When N diffusion along the coincidence interface of Ir(111) with N-terminated wurtzite AlN(000-1) (4:3 coincidence cell, rotation angle 30°, AlN strained by 1% and 1%) is calculated with DFT-PBEsol (remark: the same calculation in r2SCAN missed its lab check; an idealized interface), the nitrogen interstitial migration energy in the [-101] direction is 0.79 eV and the nitrogen interstitial migration energy in the [1-21] direction is 0.79 eV. We ran transition-state theory on RPBE on a single Ta adatom on Al(111) under 1.5% of biaxial compression (remark: not checked against measurements; the prefactor is assumed, and may be tenfold off) and found that its surface-diffusion hop rate per path, lowest-barrier direction, 25 °C is 1.4e+11 s⁻¹ and its surface-diffusion hop rate per path, lowest-barrier direction, 100 °C is 3.7e+11 s⁻¹. We ran r²SCAN+rVV10//rev-vdW-DF2 on SiH3Cl* → SiH2Cl* + H* on Si-terminated C54-TiSi2(111) with 8.8 Br/nm² preadsorbed (periodic surface cell of 1.36 square nanometres) (remark: the same calculation in rev-vdW-DF2 missed its lab check on clean surfaces' barriers; the layer has a lower arrangement that the search missed; the barrier may be too high, as the path starts above the reactants' lowest state; the surface itself rearranges; counts from the reactant's rearranged layer; the top may be too high, as its layer is in a higher form than the reactant's; the search may have missed a lower arrangement of the layer; may include a further rebuilding of the surface; the layer is metastable) and found that its TS energy vs. gas-phase reactant is 1.84 eV. We ran hybrid DFT (HSE06) on Ga on Si's site near the interface of SiO2 on Si3N4 (1.1 Å into the amorphous SiO2 from interface 2, at a site bonded to 1 N + 3 O) (remark: one site in one model; this method missed its lab check) and found that its ε(0/-1) − E_VBM, a-Si3N4 is 0.12 eV, its trap depth below the conduction band of amorphous Si3N4, 0/-1 transition is 4.32 eV, its ε(0/-1) − E_VBM, a-SiO2 is 2.46 eV and its trap depth below the conduction band of amorphous SiO2, 0/-1 transition is 5.02 eV. We ran r²SCAN+rVV10 + harmonic transition-state theory on rescaled r²SCAN geometries and vibrations on He migration by the interstitial mechanism in TiAlN2 (I41/amd) (in the fastest direction, along [001], under 1 bar of He, as if the solution stayed dilute and no compound formed) (remark: not checked against measurements) and found that its base-10 logarithm of the permeability in atoms per meter per second at 100 °C is -58.7, its base-10 logarithm of the permeability in atoms per meter per second at 400 °C is -25.5 and its base-10 logarithm of the permeability in atoms per meter per second at 800 °C is -10.0. We ran r²SCAN ΔSCF on a Ga atom (neighbours O at 1.79, 1.83 and 1.83 Å; H at 1.76 Å; nearest metal Ga at 3.16 Å; 1.76 Å from the defect) at an O vacancy holding one H (charge +1; as H on metal; the missing O was bonded to 3 Ga; nearest metals Ga at 1.8 Å, Ga at 2.0 Å, Ga at 2.5 Å, Ga at 3.4 Å and In at 3.6 Å) in amorphous In-Ga-Zn-O (In:Ga:Zn = 1:4:1) (remark: not checked against measurements; a learned potential made the glass; without the cell's charged background, about 0.2 eV higher per unit of positive charge) and found that its Ga 2p core-level shift (CLS) from the mean Ga binding energy in the pristine film is 0.33 eV. We ran DFT (r2SCAN) on Zn2SnO4 (P4122) with 25% of the Sn sites occupied by Sb (3.1×10²¹ cm⁻³) (without spin-orbit coupling, periodic arrangement of neutral dopant atoms, undoped bulk r2SCAN cell dimensions) (remark: the same calculation in HSE06 missed its lab check) and found that its computed shift in bandgap energy from the undoped to the doped crystal (host-like band edges) is -0.237 eV. We ran HSE06 on r²SCAN geometries on an O atom (bonded to 1 In and 2 Ga; 2.72 Å from the defect) at an O vacancy with one H 2.0 Å away (charge -1; as H on metal; the missing O was bonded to 1 In and 2 Ga; the metals nearest to the vacant site are In at 1.5 Å, Ga at 2.0 Å, Ga at 2.6 Å, Zn at 3.3 Å and Ga at 3.4 Å) in amorphous In-Ga-Zn-O (In:Ga:Zn = 2:3:1) (remark: such values missed their lab check; a learned potential made the glass; it may ionize in a larger cell; metals trap two of the electrons, and in HSE06 such forms are almost never as stable as charge +1) and found that its nuclear quadrupole coupling constant C_Q of ¹⁷O is 4.84 MHz. We ran LAK on r²SCAN geometries on an H atom (of a hydroxyl; nearest O at 0.996 and 1.59 Å; its O has Ga at 1.83 Å (which has 4 O), Zn at 1.95 Å (4 O)) at interstitial H (charge -1; as a hydroxyl; nearest metals Ga at 2.4 Å, Zn at 2.5 Å, Zn at 2.5 Å, Ga at 2.8 Å and Ga at 3.0 Å) in a-GaZnO (Ga:Zn = 1:1) (remark: such values missed their lab check, which had only other elements; a learned potential made the glass; metals trap two of the electrons) and found that its ²H NMR quadrupolar coupling parameter C_Q is 0.193 MHz and its asymmetry parameter of the nuclear quadrupole interaction is 0.15. When a single C adatom on bare NiAl(110) is calculated with RPBE (remark: not checked against measurements), the adsorption energy relative to the free atom (negative = bound) is -6.169 eV. We ran rev-vdW-DF2 on the band of the Ga-O stretch of O bonded to Ga and Si (mixed with the Si-O stretch of O bonded to Ga and Si; one mode per cell) at the reacting site before the step O-H* + O-SiH3* → (O)2SiH2* + H2 (earlier: SiH3(NiPr2) binds at O-H and loses NiPr2 as HNiPr2) on a-InGaZnO4 surface at a coverage of 6.9 OH/nm² (slab model with a cell area of 1.2 nm²) (remark: one small patch, and a learned potential made the glass) and found that its average bond length for the stretching mode is 1.806 Å. We ran DFT (r2SCAN) on a Cl(i) center in indium aluminum phosphide (InAl3P4) (P-43m) (ordered alloy) (remark: the guest may have taken a host atom's site) and found that its Bader charge on Cl for defect charge state q = +3 is -0.93 e.